First-principles data

An O atom (neighbours Zn at 1.98 Å (which has 4 O), In at 2.18 Å (5 O), In at 2.23 Å (6 O), Zn at 2.24 Å (3 O); 3.2 Å from the defect) at an O vacancy (charge 0; the missing O was bonded to 3 Zn; nearest metals Zn at 1.5 Å, Zn at 1.7 Å, Zn at 1.7 Å, Zn at 2.9 Å and Zn at 3.2 Å) in amorphous indium-zinc oxide (1:2 In:Zn) was studied in HSE06 on r²SCAN geometries (remark: such values missed their lab check; a learned potential made the glass), where its ¹⁷O C_Q equals 2.22 MHz and its EFG tensor asymmetry equals 0.41.

Within DFT-r2SCAN, iron in an interstitial position in cubic ZrN (zirconium nitride) (#225) (remark: not checked against measurements) is found to have a solution energy of Fe relative to bulk Fe of 6.92 eV.

Within HSE06-D3(BJ)//r²SCAN+rVV10, the etch step (*NH)Si(CH3)3 + HF(g) + H2O(g) → *NH2 + H2O(g) + SiF(CH3)3(g) (HF breaking the last Si-N back bond, with H2O as the proton's relay) on (101) surface of α-cristobalite SiO₂ with a single-silanol density of 4.9 nm⁻² (periodic slab with a lateral area of 1.63 nm²) (remark: r2SCAN+rVV10 missed its lab check on barriers) is found to have an activation energy from the adsorbed state of 0.88 eV, a ΔE_TS vs. isolated reactants of -0.61 eV and a reverse barrier from the adsorbed products of 0.96 eV.

Within binary-encounter-Bethe (BEB) theory on G0W0 levels//ωB97X-D3(BJ), gaseous TeO2Cl2 (name: dichlorodioxotellurium) (remark: not checked against measurements) is found to have a Maxwellian EII rate coefficient at kT_e = 2 eV of 1.4e-16 m³/s, a Maxwellian EII rate coefficient at kT_e = 3 eV of 1.6e-15 m³/s, a Maxwellian EII rate coefficient at kT_e = 5 eV of 1.3e-14 m³/s and a Maxwellian EII rate coefficient at kT_e = 10 eV of 8e-14 m³/s.

Within HISS + one-dimensional multiphonon theory with HSE06 coupling, the complex formed by a vacancy on the carbon sublattice and phosphorus incorporated on the carbon sublattice in 4H-SiC (h-site C next to h-site C, N↑ − N↓ equivalent to 1 μB with defect charge 0 and 0 μB with defect charge -1) (remark: one charge is never the lowest (negative U); such values missed their lab check badly, and real capture can be far faster) is found to have an electron capture cross section by direct multiphonon emission at room temperature for the defect in charge state 0 of 9.2e-16 cm².

Within HSE06 on r²SCAN geometries, an O atom (bonded to 1 Ga and 2 Zn; 2.78 Å from the defect) at interstitial H (charge -1; as H on metal; nearest metals Zn at 1.7 Å, Zn at 1.7 Å, Ga at 2.9 Å, Zn at 3.2 Å and Zn at 3.2 Å) in amorphous gallium-zinc oxide (1:5 Ga:Zn) (remark: such values missed their lab check; a learned potential made the glass; usually not the lowest form at this charge) is found to have a ¹⁷O C_Q of 3.71 MHz.

the surface reaction CH₃CH₂I* → CH₃CHI* + H* over Ru(0001) at a Me-amd coverage of 3.1 per nm² (1.59 nm² cell, Me-amd: N,N'-dimethylacetamidinate) was studied in RPBE//rev-vdW-DF2 (remark: the barrier may be too high, as the path starts above the reactants' lowest state; further bonds break past the saddle; the reactant is unbound in this method, so this means little), where its activation energy (E_a) relative to the adsorbed reactant state equals 2.11 eV.

Within ωB97M-V/C-PCM//B3LYP-D4, Sn-N bond breaking by aqueous HCl etchant on surface-oxidized Sn nitride (surface cluster model Sn(OH)₃-NHSn(OH)₃) (via initial addition of the incoming ligand to the metal, 1 M etchant as a preformed complex, 3 added explicit waters) (remark: this method missed its lab check; the metal has fewer neighbors than in many solids, so may react far more easily than its film; the metal may hold too few waters; ωB97M-V's barriers on metals are below measured ones; forms with a further bridge, which can be much lower, were left out) is found to have a Δ‡G at 25 °C (greatest increase from the reactants or any preceding local minimum) of 72.1 kJ/mol and a per-bond log10 TST rate (rate in s⁻¹) for 1 M preassociated etchant at T = 25 °C of 0.2.

an m-ZrO₂ (001) slab in vacuum (P21/c, 6 cation layers) (p(2×1), clean surfaces, 1 substitutional Ta at Zr sites with 1 N at O sites per 54 Å² cell, dopants in the middle of the film) was studied in r²SCAN+rVV10 (remark: not checked against measurements), where its mean change on doping in the bond vectors of cation layer 1, counted from the surface, mean of both faces equals 0.02 Å, its mean change on doping in the bond vectors of cation layer 2, counted from the surface, mean of both faces equals 0.04 Å and its mean change on doping in the bond vectors of cation layer 3, counted from the surface, mean of both faces equals 0.06 Å.

Within DD-r²SCAN, a scandium substitutional in cubic diamond (C) (M_tot = 0 μ_B at q = +1, M_tot = 1 μ_B at q = 0) (remark: the spin is unsure; may be a broken-symmetry spin state; such barriers missed their lab check, and real ones can be far lower) is found to have a hole capture barrier from Marcus theory (initial charge state 0) of 1.40 eV.

Within r²SCAN+rVV10//rev-vdW-DF2, the reaction RuH* + H* → Ru* + H2* on Al/Ru-terminated RuAl(110) (remark: this method puts whole depositions too far uphill; the slab's lower magnetic state isn't used) is found to have a ΔE_r (each adsorbed species calculated separately) of 0.26 eV.

a ferroelectric Pca2_1 Hf₀.₅Zr₀.₅O₂(001) film sandwiched between Mo(110) electrodes under short-circuit conditions (8 cation planes thick, ordered alloy, bcc Mo strained to fit the film, abrupt single-domain model, polarization counted from cubic fluorite, with Mg in place of all the outermost cations and 1 O removed for each outermost cation at its top interface, polarized toward the top interface, planes counted from the interface that the polarization points away from) was studied in r²SCAN+rVV10 (remark: not checked against measurements; the film became distorted at an interface), where its N(E_F) in cation plane 7 equals 0.0061 per eV per cation and its N(E_F) in cation plane 8 equals 0.014 per eV per cation.

Within PBEsol ΔSCF on r²SCAN+rVV10 geometries, a Si atom (in H8NSi3; bonded to 2 H and N, and to O of the surface) of reacted trisilylamine (split into H8NSi3 (on Cu and O) and H (on Cu)) on clean (111)-oriented Cu₂O surface (at a coverage of 0.81/nm²) (remark: its lab check passed, but had no case like this; another termination may be more stable; the surface is metastable, as it has a lower form; other products may be lower) is found to have a BE(Si 2p3/2) relative to E_vac of the surface prior to adsorption (single-line experimental calibration) of 106.63 eV.

the reaction ScCp2Cl* → ScCp2* + Cl* on Al/Sc-terminated Al3Sc(111) precovered with 6.9 Cl per nm² (simulation cell of 2.03 nm² in the surface plane) was studied in RPBE//rev-vdW-DF2 (remark: the barrier may be too high, as the path starts above the reactants' lowest state), where its ΔE_TS relative to the clean surface (gas-phase reference for both) equals 1.70 eV.

Within HSE06+rVV10 on r²SCAN+rVV10 geometries, one Nb atom on a substrate-free 1T-TiS₂ single layer with an isolated S vacancy in the upper atomic plane of S (remark: not checked against measurements; a trap on the path costs more to leave; assumes that the spin changes freely) is found to have a crossing barrier from the upper face to the lower face, with the landed adatom as initial state of 0.41 eV and a bottom-to-top penetration barrier (E_b) from the as-landed adsorbed state of 0.95 eV.

gas-phase ligand exchange between SiHBr₃ and BH₃ to form SiH₂Br₂ and BH₂Br was studied in r²SCAN-D4//ωB97X-D3(BJ) (remark: not checked against measurements), where its ΔH of reaction at 298 K equals -6.1 kJ/mol.

Within RPBE//rev-vdW-DF2, the reaction SiClCH3* → SiCH3* + Cl* on Ni/Si-terminated NiSi(010) (axes b < a < c) (remark: not checked against measurements) is found to have a ΔE_r (each adsorbed species calculated separately) of -0.32 eV.

missing oxygen atom in amorphous Sn-Zn oxide with an Sn-to-Zn atomic ratio of 1:2 (mean over 6 sampled sites, local environment of O: 1 Sn + 2 Zn) was studied in DFT-HSE06 (remark: a learned potential made the glass; not checked against measurements), where its minimum activation energy for a single vacancy jump, charge state +2 equals 0.64 eV.

The etch step (*Ge)2(*GeH)Ge• + C2F6(g) → (*Ge)2(*GeH)GeF + CF3(CF2)(g) (the dangling bond taking F from C2F6) on (100) germanium with a 2×1 dimer reconstruction and every dimer atom singly H-terminated (periodic slab with a lateral area of 1.28 nm²) was studied in transition-state theory on HSE06-D3(BJ)//r²SCAN+rVV10 with a ωB97M-V cluster correction (remark: r2SCAN+rVV10 missed its lab check on barriers; semilocal DFT tends to lower or remove radicals' barriers), where its common logarithm of the rate in s⁻¹ per empty site for crossing the barrier from the gas at 1 Torr and 25 °C equals -23.7, its common logarithm of the rate in s⁻¹ per empty site for crossing the barrier from the gas at 1 Torr and 250 °C equals -12.4, its common logarithm of the rate in s⁻¹ per empty site for crossing the barrier from the gas at 1 Torr and 600 °C equals -6.1, its common logarithm of the rate coefficient in s⁻¹ for crossing the barrier from the adsorbed state at 25 °C equals -15.5 and its common logarithm of the rate coefficient in s⁻¹ for crossing the barrier from the adsorbed state at 250 °C equals -3.1.

the reaction Si2H6* → 2 SiH3* on Si-terminated tetragonal WSi2(112) precovered with 14.5 Si per nm² (1.24 nm² cell) was studied in optB88-vdW//rev-vdW-DF2 (remark: the same calculation in rev-vdW-DF2 missed its lab check on clean surfaces' barriers; the surface itself rearranges; the layer rearranges into a lower form than its reference; an adsorbed state may be short-lived; the search may have missed a lower arrangement of the layer), where its activation energy (E_a) relative to the adsorbed reactant state equals 1.18 eV.

The reaction SiH3(g) + H* → SiH4(g) (abstraction by a radical) at a surface Sn atom next to Ge on Ge(001)-(2×1):H (2.56 nm² slab cell) was studied in RPBE//r²SCAN+rVV10 (remark: r2SCAN+rVV10 missed its lab check on barriers; no saddle was found), where its overall energy barrier including desorption (largest rise from any state to a later one) equals 0.00 eV.

Al on Ga's site with added F near the interface of amorphous HfO2 on amorphous InGaZnO4 (2.9 Å into the amorphous InGaZnO4 from interface 1) was studied in TASK (remark: one site in one model; a metastable level in HSE06; involves a charge at which the stack's own anions bond to each other; the same calculation in HSE06 missed its lab check), where its thermodynamic transition level ε(+1/0) relative to the valence band maximum of amorphous InGaZnO₄ equals 0.39 eV.

Within HSE06 + one-dimensional multiphonon theory, arsenic incorporated on the zirconium sublattice in monoclinic ZrO₂ (M_tot = 1 μ_B at q = 0, M_tot = 0 μ_B at q = -1) (remark: one charge is never the lowest (negative U); the host also self-traps holes; other routes probably dominate; such values missed their lab check badly, and real capture can be far faster) is found to have a σ_p(T = 300 K) for direct multiphonon capture of a hole at a defect of charge -1 of 6.9e-16 cm², a σ_p(T = 150 K) for direct multiphonon capture of a hole at a defect of charge -1 of 6.7e-16 cm², a σ_p(T = 450 K) for direct multiphonon capture of a hole at a defect of charge -1 of 1e-15 cm², a hole capture coefficient C_p at room temperature by direct multiphonon capture, initial charge state -1 of 4.4e-09 cm³/s and an activation energy of the hole capture cross section near 300 K for charge state -1 of 0.02 eV.

the copper–ligand dissociation step Cu(CH₃C(O)CHC(CH₂)O)* → Cu* + CH₃C(O)CHC(CH₂)O* on the Al/Cu-terminated θ-CuAl₂(101) slab was studied in optB88-vdW//rev-vdW-DF2 (remark: the same calculation in rev-vdW-DF2 missed its lab check; no saddle, as the path falls straight to the products), where its energy barrier of the proposed pathway from the adsorbed reactant equals 0.20 eV.